Calculated properties

- BaSr$_2$RhO$_5$ (space group Immm, orthorhombic): r2SCAN hole mass (along a) 3.0 m_e, hole mass (along b) 3.8 m_e
- Mg$_3$MoN$_3$ (space group Cmcm, orthorhombic): r2SCAN hole mass (along c) 0.095 m_e, hole mass (along b) 1.9 m_e, hole mass (along a) 11 m_e
- Tl3Mn2SnBr9 (space group P-3m1): r2SCAN+U+rVV10 hole mass (in the ab plane) 1.3 m_e, hole mass (along c) 4.8 m_e
- Na$_3$InSb$_2$ (space group P2$_1$/c, monoclinic): r2SCAN+rVV10 hole mass (along b) 0.19 m_e, hole mass (at 20° from a) 0.81 m_e, hole mass (at 10° from [101]) 2.2 m_e